DFT results

BaLaSi4N7 [P63mc]
functional: r2SCAN
average volume of barium atoms by Bader partitioning: 23.1 Å^3
average volume of lanthanum atoms by Bader partitioning: 17.4 Å^3
average volume of silicon atoms by Bader partitioning: 3.6 Å^3
average volume of nitrogen atoms by Bader partitioning: 16.0 Å^3

C₁₂H₆F₂N₂O₄Zn [Fdd2]
functional: r2SCAN+rVV10
average volume of zinc atoms by Bader partitioning: 10.0 Å^3
average volume of carbon atoms by Bader partitioning: 9.0 Å^3
average volume of oxygen atoms by Bader partitioning: 17.0 Å^3
average volume of nitrogen atoms by Bader partitioning: 14.2 Å^3
average volume of hydrogen atoms by Bader partitioning: 5.5 Å^3
average volume of fluorine atoms by Bader partitioning: 14.9 Å^3

calcium magnesium zinc oxide CaMgZn₂O₄ [I4̄2m]
functional: r2SCAN
average volume of calcium atoms by Bader partitioning: 12.5 Å^3
average volume of magnesium atoms by Bader partitioning: 5.0 Å^3
average volume of zinc atoms by Bader partitioning: 11.4 Å^3
average volume of oxygen atoms by Bader partitioning: 15.7 Å^3

SrNi4C2 [Cmmm]
functional: r2SCAN
average volume of strontium atoms by Bader partitioning: 17.6 Å^3
average volume of nickel atoms by Bader partitioning: 10.8 Å^3
average volume of carbon atoms by Bader partitioning: 12.4 Å^3

chromium zirconium titanium oxide CrZrTiO₆ [P4₂nm]
functional: r2SCAN+U
average volume of chromium atoms by Bader partitioning: 6.9 Å^3
average volume of zirconium atoms by Bader partitioning: 9.9 Å^3
average volume of titanium atoms by Bader partitioning: 6.9 Å^3
average volume of oxygen atoms by Bader partitioning: 12.4 Å^3

zinc manganese oxide Zn₂MnO₃ [Cc]
functional: r2SCAN+U
average volume of zinc atoms by Bader partitioning: 10.6 Å^3
average volume of manganese atoms by Bader partitioning: 11.8 Å^3
average volume of oxygen atoms by Bader partitioning: 13.6 Å^3

bismuth sulfide BiS [Pnma]
functional: r2SCAN+rVV10
average volume of bismuth atoms by Bader partitioning: 27.4 Å^3
average volume of sulfur atoms by Bader partitioning: 27.6 Å^3

LaPt₂Sn₂ intermetallic [P2₁/m]
functional: r2SCAN
average volume of lanthanum atoms by Bader partitioning: 22.9 Å^3
average volume of platinum atoms by Bader partitioning: 25.4 Å^3
average volume of tin atoms by Bader partitioning: 20.1 Å^3

copper nickel aluminum fluoride CuNiAlF₆ [P3̄1c]
functional: r2SCAN+U
average volume of copper atoms by Bader partitioning: 12.7 Å^3
average volume of nickel atoms by Bader partitioning: 9.1 Å^3
average volume of aluminum atoms by Bader partitioning: 3.0 Å^3
average volume of fluorine atoms by Bader partitioning: 13.0 Å^3

PbPrO₂Cl [P2₁/m]
functional: r2SCAN
average volume of lead atoms by Bader partitioning: 29.2 Å^3
average volume of praseodymium atoms by Bader partitioning: 18.7 Å^3
average volume of oxygen atoms by Bader partitioning: 15.2 Å^3
average volume of chlorine atoms by Bader partitioning: 33.0 Å^3

Ca₂Ag₁₅In₂ intermetallic [R3̄m]
functional: r2SCAN
average volume of calcium atoms by Bader partitioning: 15.5 Å^3
average volume of silver atoms by Bader partitioning: 20.3 Å^3
average volume of indium atoms by Bader partitioning: 22.2 Å^3

francium aluminum antimonide Fr₂Al₂Sb₃ [C2/m]
functional: r2SCAN+rVV10
average volume of francium atoms by Bader partitioning: 44.0 Å^3
average volume of aluminum atoms by Bader partitioning: 12.4 Å^3
average volume of antimony atoms by Bader partitioning: 49.2 Å^3